Simulation summary

[r2SCAN+rVV10] Sc5BiSb4 (P63/mmc): G-modulus = 41 GPa, E-modulus = 103 GPa
[r2SCAN+rVV10] SnSb₆ (#166): G-modulus = 29 GPa, E-modulus = 75 GPa